Computed values

compound  space group  case  measured  functional  remark  result
orthorhombic Tl2Ga2SeTe3  Fmm2  -  -  DFT-PBEsol  doubtful: the gap is so narrow that the bands may be inverted  hole mass (harmonic mean over directions) 0.358 m_e
monoclinic ZrGeSiO6  P2  -  -  DFT-PBE  doubtful  hole mass (harmonic mean over directions) 2.551 m_e
rock salt lead monoselenide  Fm-3m  at p = 4 GPa  PbSe (Fm-3m) at ambient pressure: hole mass = 0.34 m_e (weighted average); PbSe (clausthalite, Fm-3m) at ambient pressure: melting point = 1065 °C  DFT (r2SCAN)  -  hole mass (harmonic mean over directions) 0.104 m_e; melting point 1647 K
hexagonal MoSSe  P-6m2  +4.5% shear deformation between [11-20] and [1-100]  -  PBE+D3(BJ)  -  hole mass (harmonic mean over directions) 0.786 m_e; energy relative to the unstrained cell 9.398 meV/atom; shear stress 3.610 GPa
BeCd2ZnSe4  Pm  +0.75% biaxial strain in the (100) plane  -  revPBE  -  hole mass (harmonic mean over directions) 0.301 m_e
MgSc2O4  I4/mmm  -  -  DFT-PBEsol  -  hole mass (harmonic mean over directions) 1.054 m_e
hexagonal LaYBr3Cl3  P-6  (0001) biaxial strain, ε = +2.25%  -  DFT (LDA)  doubtful  hole mass (harmonic mean over directions) 1.032 m_e
monoclinic K2Sn2Se5  C2/c  -  -  DFT (r2SCAN)  -  hole mass (harmonic mean over directions) 1.022 m_e
tetragonal Ba2TiSnO6  P4/mmm  -  -  WC  doubtful  hole mass (harmonic mean over directions) 1.104 m_e
orthorhombic Pb3ZrTi2O9  Pmm2  (100) biaxial strain, ε = -2%  -  DFT-PBEsol  -  hole mass (harmonic mean over directions) 0.459 m_e; energy relative to the unstrained cell 7.161 meV/atom; mean in-plane stress, positive in tension -4.264 GPa
orthorhombic Li2CdSnS4  Pmn21  (010) biaxial strain, ε = -1.5%  -  DFT (r2SCAN)  -  hole mass (harmonic mean over directions) 0.700 m_e; energy relative to the unstrained cell 2.550 meV/atom; mean in-plane stress, positive in tension -1.082 GPa
trigonal ScGe2SbTe5  P3m1  -  -  rev-vdW-DF2  -  hole mass (harmonic mean over directions) 0.126 m_e
Li3TaO4  Pmn21  +1% uniaxial strain along [001]  -  DFT (r2SCAN)  doubtful  hole mass (harmonic mean over directions) 3.551 m_e
orthorhombic GeSi2O6  C222  -  -  DFT-PBE  doubtful  hole mass (harmonic mean over directions) 3.205 m_e
elpasolite caesium silver antimony chloride  -  (110) biaxial strain, ε = +2%  -  DFT (r2SCAN)  -  hole mass (harmonic mean over directions) 0.409 m_e; energy relative to the unstrained cell 2.816 meV/atom; mean in-plane stress, positive in tension 0.800 GPa
rhombohedral NaYF4 (sodium yttrium tetrafluoride)  R-3m  -  -  DFT (LDA)  doubtful  hole mass (harmonic mean over directions) 2.094 m_e
trigonal LiSbO2  P3m1  at p = 2 GPa  -  r2SCAN+rVV10  doubtful: it relaxed to a cell whose proportions differ from the given one's by over 8%  hole mass (harmonic mean over directions) 1.004 m_e
rhombohedral Zn2InAl3O8  R-3m  -  -  DFT-PBE  -  hole mass (harmonic mean over directions) 1.786 m_e
monoclinic Ga5AlP6  Cm  (001) biaxial strain, ε = +1%  -  DFT-PBEsol  -  hole mass (harmonic mean over directions) 0.229 m_e; energy relative to the unstrained cell 2.229 meV/atom; mean in-plane stress, positive in tension 1.873 GPa
tetragonal Al2AsSb  P-4m2  -  -  DFT-PBEsol  -  hole mass (harmonic mean over directions) 0.168 m_e
monoclinic HfSnTe2Se2  C2  +1.5% [100] uniaxial strain, lateral dimensions fixed  -  DFT-PBE  doubtful  hole mass (harmonic mean over directions) 0.950 m_e
monoclinic In2Ga3P3As2  Cm  -  -  DFT (LDA)  doubtful: the gap is so narrow that the bands may be inverted  hole mass (harmonic mean over directions) 0.060 m_e
monoclinic Ti2SiO6  C2  -3% [001] uniaxial strain  -  DFT-PBEsol  -  hole mass (harmonic mean over directions) 2.034 m_e
tetragonal NaCuS  P4/nmm  -  -  WC  -  hole mass (harmonic mean over directions) 0.280 m_e